Computed values

4H-silicon carbide [P6_3mc], defect pair of Ga substituting for Si and Mg substituting for Si, 4H phase, net charge -1, total spin 1, silicon h site and silicon k site, approximate point group C1 / DD-PBE0 on HSE06 geometries (remark: the ground state is unsure) / summed spin population Σρ(C) 1.82 electrons / summed spin population Σρ(Ga) 0.01 electrons / summed spin population Σρ(Mg) 0.10 electrons / summed spin population Σρ(Si) 0.08 electrons
carbon (C) [Fd-3m], substitutional Li atom, q = -2, S = 1/2, approximately C_3v symmetry / HSE06 / summed spin population Σρ(C) 0.92 electrons / summed spin population Σρ(Li) 0.08 electrons
o-hafnia [Pca2_1], defect pair of C substituting for O and Ti substituting for Hf, S = 1/2 center of charge -1 and roughly C1 symmetry, on the O site coordinated by 3 Hf at 2.10 Å on average / r²SCAN on HSE06 geometries (remark: this charge is never the stable one; the electron may be partly the host's own) / summed spin population Σρ(C) 0.67 electrons / summed spin population Σρ(Hf) 0.02 electrons / summed spin population Σρ(O) 0.21 electrons / summed spin population Σρ(Ti) 0.10 electrons